transition-state theory on optB88-vdW//r2SCAN+rVV10 run on clean Cu(111), RuO4 adsorbed on a full inhibitor layer of octylphosphonic acid (bound by OctPO3H2 → PC8H18O3* + ½ H2; 5.4 per nm²), less one molecule per cell,, 1.48 nm² cell (remark: not checked against measurements; it binds more strongly between the inhibitors; the reference layer relaxed to a lower form; with estimated vibrations) finished: Arrhenius activation energy for molecular desorption (250 °C) = 0.46 eV, log10[k_des,mol (s⁻¹)] at 150 °C = 9.9, log10[k_des,mol (s⁻¹)] at 250 °C = 11.0, log10[k_des,mol (s⁻¹)] at 350 °C = 11.7
transition-state theory on ωB97M-V//r2SCAN+rVV10 run on hydroxylated monoclinic HfO2(-111), with 2.3 terminal OH and 2.3 bridging OH per nm², HfCl4 adsorbed on a full inhibitor layer of aniline (bound by aniline + OH* → C6H6N* + H2O; 4.6 per nm²), less one molecule per cell,, 1.31 nm² cell (remark: not checked against measurements; with estimated vibrations) finished: Arrhenius activation energy for molecular desorption (250 °C) = 0.67 eV, log10[k_des,mol (s⁻¹)] at 150 °C = 10.4, log10[k_des,mol (s⁻¹)] at 250 °C = 11.9, log10[k_des,mol (s⁻¹)] at 350 °C = 13.0